[HSE06] monoclinic Ba4Au5Ge3 in Cm, neutral Ba monovacancy (next to 6 Au, 1 Ba and 6 Ge), 36-atom host supercell, chemical potentials taken from the elemental phases (remark: doubtful: it includes the strain energy of another functional's geometry): ΔE_f = 2.93 eV
[BEEF-vdW] rhombohedral Mg4Pt2PdAg in R-3m, neutral Pd monovacancy, 32-atom host supercell, chemical potentials taken from the elemental phases (remark: doubtful: it includes the strain energy of another functional's geometry): ΔE_f = 1.24 eV